{"formula": "Sc₂HfAu₂", "sg": "P3̄m1", "xc": "r²SCAN", "density of states N(E) averaged over approximately E_F ± 0.2 eV [states/eV per atom]": 0.930, "free-carrier plasma energy averaged over all directions [eV]": 2.935, "Drude plasma frequency for light polarized in the basal plane [eV]": 3.255, "free-carrier plasma energy in the c direction [eV]": 2.159, "orientation-averaged ρλ product [10⁻¹⁶ Ω m²]": 19.37, "in-plane ρλ product [10⁻¹⁶ Ω m²]": 16.29}